gas-phase electron-impact dissociative ionization NHF + e⁻ → H⁺ + NF + 2e⁻ by ωB97M-V//ωB97X-D3(BJ) (remark: not checked against measurements) => thermodynamic threshold energy at 0 K 16.63 eV